Simulation summary

formula & space group & system & functional & remark & result & experimental value \\
\hline
Mg$_2$Zn$_5$O$_7$ & C2/m, monoclinic & Ga-on-Zn substitution (site 1 of 3), on 1 of 15 sublattice sites & DFT (r2SCAN) & doubtful & substitutional energy 1.06 eV & - \\
Br4 Cl2 Ir1 K2(001) surface & C2/m, no. 12 & d$_{slab}$ = 11.7 Å & MGGAC & - & largest on-site spin moment 0.706 Bohr magnetons & - \\
Mg$_{12}$Nd & C2/m, monoclinic & neutral H in an interstitial position, 26-site supercell, μ_Mg at the Mg-rich limit & PET-OMat-S (machine-learned potential) & - & formation energy -0.06 eV & - \\
(11$\bar{2}$0) Zr$_2$Sn surface & P6$_3$/mmc, hexagonal & film thickness 10.0 Å & hybrid DFT (HSE06) & doubtful & density of states within about 0.2 eV of the Fermi energy 0.483 states/eV per atom & - \\
(100) HfCu$_4$Zn$_4$ surface & I4/mmm, tetragonal & film thickness 4.2 Å & hybrid DFT (HSE06) & - & calculated E$_{gap}$ 0.00 eV & - \\
SrBi2O6 & P-31m & P substituting for O, 1 in 18 & hybrid DFT (HSE06) & doubtful & calculated widest gap in the density of states around E$_F$ 0.926 eV & undoped SrBi2O6 (P-31m): optical gap 2.0 eV (diffuse reflectance) \\
Si$_8$SeS$_3$ & Cm, monoclinic & - & BEEF-vdW & - & bulk modulus B$_0$ 29 GPa & - \\
LaIrSn3 & I4mm & (100) surface, 9.5 Å film & DFT (r2SCAN) & doubtful & density of states within about 0.2 eV of the Fermi energy 0.453 states/eV per atom & - \\
Mg2ZrTi & P4mm & - & r2SCAN+D3(BJ) & - & heat of formation 0.02 eV per atom & - \\
Cd$_2$Zn$_2$S$_3$Se & Amm2, orthorhombic & - & AM05 & - & calculated widest gap in the density of states around E$_F$ 1.040 eV; calculated highest occupied to lowest unoccupied eigenvalue gap 1.040 eV & - \\
Ba$_2$SrPt$_7$B$_2$ & C2/m, monoclinic & neutral vacancy on the B sublattice, 36-atom simulation cell & DFT (r2SCAN) & - & mean radial displacement of the defect's first coordination shell (positive outward) 0.006 Å; maximum host-atom displacement Δr$_{max}$ 0.136 Å & - \\
Sc$_2$InN$_3$ & Pmmm, orthorhombic & neutral vacancy on the In sublattice, 24-atom simulation cell, with respect to the elemental phases & hybrid DFT (HSE06) & doubtful: it includes the strain energy of another functional's geometry & formation energy 5.77 eV & - \\
YAgSSe & R$\bar{3}$m, rhombohedral & - & r2SCAN+D3(BJ) & - & heat of formation -1.51 eV per atom & - \\
Nb$_3$V$_4$Sn$_2$ & P$\bar{3}$m1, trigonal & - & DFT-LDA & - & density of states within about 0.2 eV of the Fermi energy 1.131 states/eV per atom & - \\
In$_8$P$_5$Sb$_3$ & P1, triclinic & Se-on-Sb substitution (site 1 of 3), on 1 of 6 sublattice sites & hybrid DFT (HSE06) & doubtful: it includes the strain energy of another functional's geometry & substitutional energy -0.30 eV & - \\
InGaNSb & Pmn2$_1$, orthorhombic & - & DFT (PBEsol) & - & calculated E$_{gap}$ 0.00 eV & - \\